[r2SCAN + spin-orbit coupling] rubidium tetrafluoroborate in Cmcm, No. 63: magnitude of the valence-band spin splitting = 0.00 meV, valence-band linear Rashba/Dresselhaus spin-splitting coefficient = 0.00 eV Å, conduction-band spin splitting = 0.00 meV, k-linear conduction-band spin-splitting coefficient = 0.00 eV Å
[r2SCAN+U+rVV10] KMnVCl6 in P312, No. 149: ⟨q_Bader⟩(K) = 0.88 e, ⟨q_Bader⟩(Mn) = 1.46 e, ⟨q_Bader⟩(V) = 1.80 e, ⟨q_Bader⟩(Cl) = -0.69 e
[r2SCAN] CaMgNiGe2 in I-4m2, No. 119: rigidity modulus = 46.8 GPa, elastic modulus = 117 GPa, Poisson's ratio (μ) = 0.25, calculated density = 4.82 g/cm³, K = 75.7 GPa, A^U = 0.08
[r2SCAN+U] ZnTiMo(PO4)3 in R3c: number of electrons in occupied 3p states per P atom = 1.0, occupied P 3p band centre relative to the VBM = -6.97 eV, number of electrons in occupied 2p states per O atom = 5.0, occupied O 2p band centre relative to the VBM = -4.76 eV
[r2SCAN shifted to the HSE06 gap] Ba2SrIn2O6 in I4/mmm, No. 139: calculated excess of the optical onset over the energy gap = 0.85 eV, E_onset (direct absorption, α = 10/μm) = 4.98 eV, direct optical absorption coefficient α at λ = 589 nm = 0.00 per μm, theoretical maximum power conversion efficiency of a 0.5 μm thick solar cell from direct absorption = 2.8 %
[r2SCAN] CaYMg2Au4 in P4/mmm, No. 123: Bader volume averaged over Ca sites = 12.6 Å3, Bader volume averaged over Y sites = 14.4 Å3, Bader volume averaged over Mg sites = 6.8 Å3, Bader volume averaged over Au sites = 31.1 Å3
[r2SCAN+rVV10] CsKSiSe2S in C2/m, No. 12: number of electrons in occupied 5p states per Cs atom = 6.0, occupied Cs 5p band centre relative to the VBM = -7.68 eV, number of electrons in occupied 3p states per K atom = 6.0, occupied K 3p band centre relative to the VBM = -13.16 eV, number of electrons in occupied 3p states per Si atom = 2.2, number of electrons in occupied 4p states per Se atom = 4.9
[r2SCAN+U shifted to the HSE06 gap] Ca2V3O8 in C2/m: refractive index at 589 nm in a direction 4° from the a axis = 2.01, refractive index n along [010] at λ = 589 nm = 2.22, refractive index (589 nm, nearly ⊥ ab plane) = 2.42